Calculated properties

Crystal; Symmetry; Case; Method; Remark; ²⁹Si isotropic hyperfine coupling constant [MHz]; ²⁹Si anisotropic HFCC A_aniso (A∥ = A_iso + 2A_aniso) [MHz]
diamond cubic silicon; Fd3̄m, cubic; Nb interstitial, charge +1, spin 1, about C3v symmetry, nucleus: Si with 4 Si at 2.35 to 2.36 Å, 5.95 Å from the atom with the most spin, mean of 6 alike; r²SCAN on HSE06 geometries; "sensitive to the k-mesh; the isotropic part lacks core polarization"; -4.00; -0.61